First-principles data

Hf3Ni3Sb4 in I-43d by DFT (PBE) -> formation energy -0.6 eV per atom
CsLiZnS₂ in I4̄m2, no. 119 by r²SCAN+rVV10 -> formation energy -1.4 eV per atom
Ni₂TiO₄ (nickel orthotitanate) in Fd3̄m, no. 227 by r²SCAN+U -> formation energy -2.1 eV per atom
MgPt₄Cd₂Zn in P4/mmm, no. 123 by r2SCAN meta-GGA -> formation energy -0.6 eV per atom